First-principles data

Crystal & Case & Theory & Remark & Effective screening length [Å] \\
\hline
a shorted capacitor of polar (Pca21) Hf0.5Zr0.5O2 (001) between Ti-ended TiN(111) electrodes & 8 cation planes thick, ordered alloy, rock-salt TiN strained to fit the film, abrupt single-domain model, polarization counted from cubic fluorite, with Zr in place of all the outermost cations at its top interface, at the bottom electrode & r2SCAN+rVV10 & this method missed its lab check; includes any change in the interface's bonding & 0.043 \\